Within r²SCAN, orthorhombic ErAl3C3 (space group Pnma) is found to have a formation energy of -0.5 eV/atom. rhombohedral Pt3Au (space group R-3m) was studied in r²SCAN+rVV10, where its formation energy equals 0.0 eV/atom. Within r²SCAN, tetragonal TcAl (space group P4/nmm) is found to have a formation energy of -0.5 eV/atom. orthorhombic lithium imide (space group Pnma) was studied in PBE, where its formation energy equals -0.5 eV/atom. Experiment gives Li2NH (cubic) a formation enthalpy of -221 kJ/mol (298 K). Within r²SCAN, orthorhombic rubidium calcium chloride (space group Pnma) is found to have a formation energy of -2.6 eV/atom. As2O3 (space group P21) was studied in r²SCAN+D4, where its formation energy equals -1.3 eV/atom. In experiments on As2O3 (phase not stated), the formation enthalpy is -157 kcal/mol (298 K). Within r²SCAN+U, tetragonal cadmium manganite (space group I41/a) is found to have a formation energy of -1.8 eV/atom. tetragonal SrFeO2F (space group P4/mmm) was studied in r²SCAN, where its formation energy equals -2.6 eV/atom. Within r²SCAN+U, monoclinic LiMg2Mn2CrO8 (space group Cm) is found to have a formation energy of -2.4 eV/atom. Within r²SCAN+rVV10, CsPbCl3 (space group Cmcm) is found to have a formation energy of -1.8 eV/atom. tetragonal RbPuO3 (space group I4/mcm) was studied in r²SCAN, where its formation energy equals -2.8 eV/atom. Within r²SCAN+U, monoclinic Ni3F8 (space group P2) is found to have a formation energy of -1.9 eV/atom.